First-principles data

Cu3Au-type PtCu3, +0.75% equibiaxial strain in (111) / SevenNet-l3i5 (machine-learned potential) / lowest q = 0 optical phonon frequency ν_opt (minus sign if imaginary) 120.6 1/cm
CuAu-ordered GaAlN2 (space group P-4m2), +1.6% equibiaxial strain in (001) / PET-OMat-S (machine-learned potential) / cell volume per atom 11.4 A^3/atom
tetragonal PdO (space group P42/mmc) / GGA-PBEsol / bulk modulus B 181 GPa
cubic Cl1 F3 K4 (space group Pm-3m) / GGA-PBEsol / bulk modulus B 27 GPa